- YNb6Sn6 in #71: DFT-r2SCAN C_abs/V of a small sphere in water (400–700 nm) 14 μm²/μm³, C_abs/V of a small sphere in water (700–1350 nm) 4.8 μm²/μm³